## organosilicate glass (SiCOH) with two methyl groups to three Si (modelled as Si27C18O45H54), one Cl2 molecule, at one cell's bottleneck, centred 1.96 Å from the nearest atom of the undisturbed glass, closest contact Cl to H 2.62 Å
transition-state theory on r2SCAN+rVV10 results
remark: not checked against measurements; the glass is a bond-switching model; for the intact gas, which may also react with the glass; a lower path may be missing; uncertain by an order of magnitude or more; a real film may be far more permeable
log10 permeability coefficient (mol m⁻¹ s⁻¹ Pa⁻¹) for that cell at 200 °C, dilute gas: -17.1
log10 permeability coefficient (mol m⁻¹ s⁻¹ Pa⁻¹) for that cell at 400 °C, dilute gas: -16.5

## low-density SiO₂ glass, one N2 molecule
transition-state theory on r2SCAN+rVV10 results
remark: not checked against measurements; the glass is a bond-switching model; uncertain by an order of magnitude or more; a real film may be far more permeable; in some cells one of the path's saddles is unconfirmed, so the barrier may be too low, or the top is approximate, as no saddle converged, or what the saddle joins is unconfirmed, or the barrier is only a lower bound for its path
log10 permeability in mol/(m s Pa) at 25 °C (dilute-gas limit, median of 5 cells): -13.4
log10 permeability in mol/(m s Pa) at 200 °C (dilute-gas limit, median of 5 cells): -13.6
log10 permeability in mol/(m s Pa) at 400 °C (dilute-gas limit, median of 5 cells): -13.7
log10 permeability in mol/(m s Pa) at 900 °C (dilute-gas limit, median of 5 cells): -13.5

## amorphous hydrogenated silicon carbonitride (a-SiCN:H) containing 39 at.% hydrogen (Si₃₆N₂₂C₂₈H₅₄ model), one Ne atom, at one cell's bottleneck, centred 1.96 Å from the nearest atom of the undisturbed glass, closest contact Ne to H 2.19 Å
transition-state theory on r2SCAN+rVV10 results
remark: not checked against measurements; the glass is a bond-switching model; uncertain by an order of magnitude or more; a real film may be far more permeable
log10 permeability coefficient (mol m⁻¹ s⁻¹ Pa⁻¹) for that cell at 25 °C, dilute gas: -15.6
log10 permeability coefficient (mol m⁻¹ s⁻¹ Pa⁻¹) for that cell at 200 °C, dilute gas: -14.8
log10 permeability coefficient (mol m⁻¹ s⁻¹ Pa⁻¹) for that cell at 400 °C, dilute gas: -14.4

## Si₂₈B₆P₄O₇₅ model of BPSG with three B and two P for every 14 Si, one HCl molecule, at one cell's bottleneck, in a ring of 8 Si, 2 B, 1 P and 11 O atoms, centred 1.31 Å from the nearest atom of the undisturbed glass, closest contact H to O 2.19 Å
transition-state theory on r2SCAN+rVV10 results
remark: not checked against measurements; the glass is a bond-switching model; for the intact gas, which may also react with the glass; uncertain by an order of magnitude or more; a real film may be far more permeable
log10 permeability coefficient (mol m⁻¹ s⁻¹ Pa⁻¹) for that cell at 200 °C, dilute gas: -28.8
log10 permeability coefficient (mol m⁻¹ s⁻¹ Pa⁻¹) for that cell at 400 °C, dilute gas: -24.6
log10 permeability coefficient (mol m⁻¹ s⁻¹ Pa⁻¹) for that cell at 900 °C, dilute gas: -20.2

## organosilicate glass (SiCOH) with CH3/Si = 1 (Si₂₂C₂₂O₃₃H₆₆ model), one H2 molecule, at one cell's bottleneck, centred 1.74 Å from the nearest atom of the undisturbed glass, closest contact H to H 2.20 Å
transition-state theory on r2SCAN+rVV10 results
remark: not checked against measurements; the glass is a bond-switching model; uncertain by an order of magnitude or more; a real film may be far more permeable
log10 permeability coefficient (mol m⁻¹ s⁻¹ Pa⁻¹) for that cell at 25 °C, dilute gas: -14.1
log10 permeability coefficient (mol m⁻¹ s⁻¹ Pa⁻¹) for that cell at 200 °C, dilute gas: -13.3
log10 permeability coefficient (mol m⁻¹ s⁻¹ Pa⁻¹) for that cell at 400 °C, dilute gas: -12.8

## SiCO glass without hydrogen (carbon content 9 at.%, represented by Si₄₂C₁₀O₆₄), one CO2 molecule, at one cell's bottleneck, centred 2.83 Å from the nearest atom of the undisturbed glass, closest contact C to O 2.84 Å
transition-state theory on r2SCAN+rVV10 results
remark: not checked against measurements; the glass is a bond-switching model; for the intact gas, which may also react with the glass; one of the path's saddles is unconfirmed, so the barrier may be too low; uncertain by an order of magnitude or more; a real film may be far more permeable
log10 permeability coefficient (mol m⁻¹ s⁻¹ Pa⁻¹) for that cell at 200 °C, dilute gas: -12.1
log10 permeability coefficient (mol m⁻¹ s⁻¹ Pa⁻¹) for that cell at 400 °C, dilute gas: -12.8
log10 permeability coefficient (mol m⁻¹ s⁻¹ Pa⁻¹) for that cell at 900 °C, dilute gas: -13.4